Crystal  Case  Method  Remark  Result
OH-terminated α-cristobalite SiO₂(101) bearing 4.9 single Si–OH groups per square nanometer  C atom (in a molecule with no bond to the surface; bonded to 2 H, N and C; one of 4 alike) of intact adsorbed Hf(NEtMe)4, adsorbate coverage of 0.61 per nm²  r2SCAN on r2SCAN+rVV10 geometries  at best metastable, as a reacted form is lower  Bader effective charge of carbon in the ground state 0.42 e; Q_Bader of C (final state, incl. core-hole charge) -0.73 e; change in adsorbate Bader electron population from the ground state to the core-hole state (overestimates electron transfer) 0.04; highest minus lowest initial-state C 1s core-level shift (CLS) among like atoms 0.54 eV
Ru(0001), with a quarter layer of O in hcp hollows (2×2)  C atom (bonded to 3 H and C) of intact adsorbed EtCOOH, coverage 0.99 per nm²  r2SCAN on r2SCAN+rVV10 geometries  -  Bader effective charge of carbon in the ground state 0.02 e
bare Mo(110) surface  C atom (in C6H6N; bonded to H and 2 C, and to Mo of the surface; C-C 1.43 to 1.45 Å, C-surface Mo 2.39 Å) of the adsorbed product of the step aniline → NHPh* + H* (aniline dissociates at a bond to H), adsorbate coverage of 0.89 per nm²  r2SCAN on r2SCAN+rVV10 geometries  the product may have lower forms  Bader effective charge of carbon in the ground state -0.24 e; Q_Bader of C (final state, incl. core-hole charge) -1.26 e; change in adsorbate Bader electron population from the ground state to the core-hole state (overestimates electron transfer) 0.83
hydroxylated (1̄11) face of monoclinic-phase ZrO₂ bearing 4.5 bridging OH groups per square nanometer  C atom (in C5H6OZr; bonded to H, 2 C and Zr; one of 5 alike) of the adsorbed product of the step (O)2Zr(C5H5)(NMe2)* + H2O → (O)2Zr(C5H5)(OH)* + HNMe2 (earlier: ZrCp(NMe2)3 binds at O-H and loses NMe2 as HNMe2, then the grafted group loses NMe2 as HNMe2 to another O-H), adsorbate coverage of 0.75 per nm²  r2SCAN on r2SCAN+rVV10 geometries  the product may have lower forms  Bader effective charge of carbon in the ground state -0.19 e; Q_Bader of C (final state, incl. core-hole charge) -1.27 e; change in adsorbate Bader electron population from the ground state to the core-hole state (overestimates electron transfer) 0.21; highest minus lowest initial-state C 1s core-level shift (CLS) among like atoms 0.07 eV